Calculations on Zr on C's site in 4H-SiC (P63mc) (4H polytype, quasi-cubic (k) C site, charge +2, Zr relaxed off the site, no free-carrier scattering, 1e20 defects/cm³, 300 K, relaxation-time approximation) with PBEsol (partly with r2SCAN force constants) + T-matrix and Boltzmann transport (remark: the same calculation in r2SCAN missed its lab check on dopants that give free carriers; the defect's scattering is probably a little low; from a small supercell, whose images affect the defect strongly) yield a phonon frequency at 50% cumulative lattice thermal conductivity of 2.0 THz and a MFP at the 50% point of the phonon thermal conductivity accumulation function of 2200 nm.